When cubic Ca$_3$SbN (Pm-3m) is calculated with r2SCAN, the formation energy is -1.30 eV per atom.
We ran HSE06 on monoclinic InAs$_3$O$_6$ (P2$_1$) and found that its formation energy is -1.23 eV per atom.